With DFT (PBEsol), we obtain for Ga$_5$Sb$_3$Se$_3$ [#25] a shear modulus (Hill average) of 18.61 GPa, a Young's modulus (Hill average) of 47.30 GPa, a Poisson's ratio (Hill average) of 0.271, a longitudinal speed of sound in a polycrystal of 3.377 km/s, a transverse speed of sound in a polycrystal of 1.894 km/s and an elastic Debye temperature of 207.5 K.
Calculations on Ga$_2$Al$_2$N$_3$P [#35] with PET-OMat-S (machine-learned potential) yield a shear modulus (Hill average) of 81.57 GPa, a Young's modulus (Hill average) of 204.0 GPa, a Poisson's ratio (Hill average) of 0.251, a Vickers hardness (empirical estimate) of 12.32 GPa, a longitudinal speed of sound in a polycrystal of 7.685 km/s and a transverse speed of sound in a polycrystal of 4.433 km/s.
Calculations on TaTiW$_2$ [#10] with SevenNet-0 (machine-learned potential) yield a shear modulus (Hill average) of 38.14 GPa, a Young's modulus (Hill average) of 108.0 GPa, a Poisson's ratio (Hill average) of 0.416, a longitudinal speed of sound in a polycrystal of 4.224 km/s, a transverse speed of sound in a polycrystal of 1.600 km/s and an elastic Debye temperature of 211.8 K.
Calculations on Ga4NP2Sb [Pmm2] with PET-OMat-S (machine-learned potential) yield a shear modulus (Hill average) of 37.65 GPa, a Young's modulus (Hill average) of 96.45 GPa, a Poisson's ratio (Hill average) of 0.281, a Vickers hardness (empirical estimate) of 5.685 GPa, a longitudinal speed of sound in a polycrystal of 5.021 km/s and a transverse speed of sound in a polycrystal of 2.772 km/s.
With SevenNet-l3i5 (machine-learned potential), we obtain for Mg$_3$Al$_3$Sb$_3$SO$_2$ [#8] a shear modulus (Hill average) of 13.25 GPa, a Young's modulus (Hill average) of 36.26 GPa, a Poisson's ratio (Hill average) of 0.368, a longitudinal speed of sound in a polycrystal of 4.177 km/s, a transverse speed of sound in a polycrystal of 1.908 km/s and an elastic Debye temperature of 227.9 K.
With DFT (PBEsol), we obtain for Ba$_2$SrAs$_2$ [#164] a shear modulus (Hill average) of 13.60 GPa, a Young's modulus (Hill average) of 36.01 GPa, an elastic constant C11 of 54.97 GPa, an elastic constant C12 of 30.90 GPa and an elastic constant C13 of 22.49 GPa.
With PET-MAD-S 1.6 (machine-learned potential), we obtain for Sr$_3$AgPd$_2$Zn$_3$Ga$_3$ [#8] a shear modulus (Hill average) of 22.76 GPa, a Young's modulus (Hill average) of 59.82 GPa, a highest zone-centre vibration of the computed cell of 217.0 cm⁻¹, an energy of mixing from SrPdZnGa and SrAgZnGa in the R3m structure of 4.714 meV/atom, a Poisson's ratio (Hill average) of 0.314 and a longitudinal speed of sound in a polycrystal of 3.762 km/s.
With PET-OMAD-S (machine-learned potential), we obtain for CsCl-type TiRu a shear modulus (Hill average) of 103.1 GPa, a Young's modulus (Hill average) of 265.0 GPa, an elastic constant C11 of 396.4 GPa, an elastic constant C12 of 110.9 GPa, an elastic constant C44 of 82.69 GPa and a highest zone-centre vibration of the computed cell of 282.3 cm⁻¹.
Calculations on loellingite FeAs$_2$ (under 8 GPa pressure) with DFT (PBEsol) yield a shear modulus (Hill average) of 136.8 GPa, a Young's modulus (Hill average) of 333.0 GPa, a Poisson's ratio (Hill average) of 0.218, a longitudinal speed of sound in a polycrystal of 6.838 km/s and a transverse speed of sound in a polycrystal of 4.108 km/s.
With PET-OMat-S (machine-learned potential), we obtain for NiCu$_4$Sn [#216] a shear modulus (Hill average) of 31.98 GPa, a Young's modulus (Hill average) of 88.48 GPa, an elastic constant C11 of 160.6 GPa, an elastic constant C12 of 108.9 GPa, an elastic constant C44 of 36.86 GPa and a Poisson's ratio (Hill average) of 0.383.
Calculations on B$_2$AsP [#8] with r2SCAN meta-GGA yield a shear modulus (Hill average) of 155.4 GPa, a Young's modulus (Hill average) of 350.1 GPa, a highest zone-centre vibration of the computed cell of 775.1 cm⁻¹, an energy of mixing from BP and BAs in the P63mc structure of 16.25 meV/atom, a Poisson's ratio (Hill average) of 0.126 and a Vickers hardness (empirical estimate) of 23.46 GPa.
With PET-MAD-S 1.6 (machine-learned potential), we obtain for chalcopyrite ZnSiSb$_2$ a shear modulus (Hill average) of 30.67 GPa, a Young's modulus (Hill average) of 77.70 GPa, an elastic constant C11 of 82.55 GPa, an elastic constant C12 of 41.74 GPa, an elastic constant C13 of 41.98 GPa and an elastic constant C33 of 82.96 GPa.
With DFT (PBEsol), we obtain for Ba2InPO6 [Fm-3m] a shear modulus (Hill average) of 96.19 GPa, a Young's modulus (Hill average) of 241.0 GPa, an elastic constant C11 of 265.0 GPa, an elastic constant C12 of 110.9 GPa and an elastic constant C44 of 111.6 GPa.
Calculations on W$_2$CuNi [#123] with PET-OMat-S (machine-learned potential) yield a shear modulus (Hill average) of 74.10 GPa, a Young's modulus (Hill average) of 200.3 GPa, an elastic constant C11 of 278.1 GPa, an elastic constant C12 of 233.3 GPa, an elastic constant C13 of 194.9 GPa and an elastic constant C33 of 247.6 GPa.
Calculations on V3Cu [Cmmm] with PET-OMat-S (machine-learned potential) yield a shear modulus (Hill average) of 49.68 GPa, a Young's modulus (Hill average) of 135.2 GPa, a Poisson's ratio (Hill average) of 0.361, a longitudinal speed of sound in a polycrystal of 5.761 km/s, a transverse speed of sound in a polycrystal of 2.685 km/s and an elastic Debye temperature of 382.5 K.
Calculations on Pt2RhZn [Pmm2] with SevenNet-0 (machine-learned potential) yield a shear modulus (Hill average) of 42.63 GPa, a Young's modulus (Hill average) of 119.3 GPa, a Poisson's ratio (Hill average) of 0.399, a longitudinal speed of sound in a polycrystal of 4.038 km/s, a transverse speed of sound in a polycrystal of 1.656 km/s and an elastic Debye temperature of 226.7 K.
With PET-MAD-S 1.6 (machine-learned potential), we obtain for ordered SnCd$_2$Se$_{0.5}$Te$_{2.5}$ [#156] a shear modulus (Hill average) of 21.08 GPa, a Young's modulus (Hill average) of 55.13 GPa, an elastic constant C11 of 74.24 GPa, an elastic constant C12 of 34.95 GPa, an elastic constant C13 of 34.12 GPa and an elastic constant C33 of 74.08 GPa.
Calculations on YAsO$_3$ [#160] with PET-MAD-S 1.6 (machine-learned potential) yield a shear modulus (Hill average) of 22.04 GPa, a Young's modulus (Hill average) of 60.21 GPa, an elastic constant C11 of 146.5 GPa, an elastic constant C12 of 95.18 GPa, an elastic constant C13 of 51.51 GPa and an elastic constant C33 of 69.04 GPa.
Calculations on Sr2ZnO2I2 [C2/m] with MACE-MPA-0 (machine-learned potential) yield a shear modulus (Hill average) of 10.88 GPa, a Young's modulus (Hill average) of 29.91 GPa, a Poisson's ratio (Hill average) of 0.375, a longitudinal speed of sound in a polycrystal of 3.321 km/s, a transverse speed of sound in a polycrystal of 1.485 km/s and an elastic Debye temperature of 169.9 K.
Calculations on ordered MgGe$_{0.5}$Si$_{0.5}$N$_2$ [#82] with DFT (PBEsol) yield a shear modulus (Hill average) of 86.76 GPa, a Young's modulus (Hill average) of 221.8 GPa, an elastic constant C11 of 276.0 GPa, an elastic constant C12 of 98.49 GPa and an elastic constant C13 of 145.2 GPa.
Calculations on Ta$_2$AsPO$_{10}$ [#115] with DFT (PBEsol) yield a shear modulus (Hill average) of 67.87 GPa, a Young's modulus (Hill average) of 175.4 GPa, a highest zone-centre vibration of the computed cell of 1068 cm⁻¹, a Poisson's ratio (Hill average) of 0.292, a longitudinal speed of sound in a polycrystal of 6.187 km/s and a transverse speed of sound in a polycrystal of 3.351 km/s.
With PET-OMat-S (machine-learned potential), we obtain for TaMoCoPt [#47] a shear modulus (Hill average) of 108.0 GPa, a Young's modulus (Hill average) of 280.5 GPa, a Poisson's ratio (Hill average) of 0.298, a longitudinal speed of sound in a polycrystal of 5.020 km/s, a transverse speed of sound in a polycrystal of 2.692 km/s and an elastic Debye temperature of 364.7 K.
Calculations on CdSnSeO$_6$ [#149] with DFT-LDA yield a shear modulus (Hill average) of 55.40 GPa, a Young's modulus (Hill average) of 146.1 GPa, an elastic constant C11 of 284.1 GPa, an elastic constant C12 of 142.7 GPa and an elastic constant C13 of 74.32 GPa.
Calculations on LuSi$_2$NbO$_8$ [#119] with r2SCAN meta-GGA yield a shear modulus (Hill average) of 105.0 GPa, a Young's modulus (Hill average) of 271.9 GPa, an elastic constant C11 of 417.8 GPa, an elastic constant C12 of 60.16 GPa and an elastic constant C13 of 142.1 GPa.
With MACE-MPA-0 (machine-learned potential), we obtain for CaAg$_2$GeSi [#107] a shear modulus (Hill average) of 26.51 GPa, a Young's modulus (Hill average) of 69.92 GPa, an elastic constant C11 of 104.4 GPa, an elastic constant C12 of 28.74 GPa, an elastic constant C13 of 53.89 GPa and an elastic constant C33 of 101.0 GPa.
With MACE-MPA-0 (machine-learned potential), we obtain for SrAg$_2$SiSTe$_3$ [#8] a shear modulus (Hill average) of 10.24 GPa, a Young's modulus (Hill average) of 27.76 GPa, a Poisson's ratio (Hill average) of 0.355, a longitudinal speed of sound in a polycrystal of 3.008 km/s, a transverse speed of sound in a polycrystal of 1.427 km/s and an elastic Debye temperature of 152.5 K.
With PET-MAD-S 1.6 (machine-learned potential), we obtain for ordered Sc$_{0.25}$Ga$_{0.25}$Al$_{0.5}$N [#111] a shear modulus (Hill average) of 89.07 GPa, a Young's modulus (Hill average) of 229.6 GPa, an elastic constant C11 of 248.9 GPa, an elastic constant C12 of 144.2 GPa, an elastic constant C13 of 147.1 GPa and an elastic constant C33 of 258.3 GPa.
Calculations on Mg$_4$Co [#87] with EAM (force field) yield a shear modulus (Hill average) of 13.19 GPa, a Young's modulus (Hill average) of 36.32 GPa, an elastic constant C11 of 76.17 GPa, an elastic constant C12 of 25.67 GPa, an elastic constant C13 of 42.76 GPa and an elastic constant C33 of 68.31 GPa.
Calculations on Cs$_2$RbGaF$_6$ [#148] with DFT (PBEsol) yield a shear modulus (Hill average) of 13.87 GPa, a Young's modulus (Hill average) of 37.00 GPa, an elastic constant C11 of 53.38 GPa, an elastic constant C12 of 25.99 GPa and an elastic constant C13 of 31.52 GPa.
With SevenNet-0 (machine-learned potential), we obtain for Nb$_3$Rh$_2$Pt [#123] a shear modulus (Hill average) of 44.90 GPa, a Young's modulus (Hill average) of 126.4 GPa, an elastic constant C11 of 244.2 GPa, an elastic constant C12 of 203.6 GPa, an elastic constant C13 of 214.6 GPa and an elastic constant C33 of 352.3 GPa.
With r2SCAN meta-GGA, we obtain for Y$_2$MnCo$_2$ [#71] (remark: doubtful) a shear modulus (Hill average) of 24.45 GPa, a Young's modulus (Hill average) of 66.21 GPa, a Poisson's ratio (Hill average) of 0.354, a longitudinal speed of sound in a polycrystal of 4.180 km/s, a transverse speed of sound in a polycrystal of 1.987 km/s and an elastic Debye temperature of 250.3 K.
Calculations on stannite Cu$_2$HgGeTe$_4$ [#121] with PET-OMAD-S (machine-learned potential) yield a shear modulus (Hill average) of 18.14 GPa, a Young's modulus (Hill average) of 48.68 GPa, an elastic constant C11 of 67.20 GPa, an elastic constant C12 of 45.00 GPa, an elastic constant C13 of 43.81 GPa and an elastic constant C33 of 63.51 GPa.